Calculations on a (001)-oriented SrTiO3/CaHfO3 perovskite superlattice (1/1 cation-layer stacking, stress-free) with DFT-PBEsol (remark: not checked against measurements) yield a relative energy ΔE referenced to 0.5 perovskite SrTiO3 and 0.5 perovskite CaHfO3 of 124.4 meV per formula unit.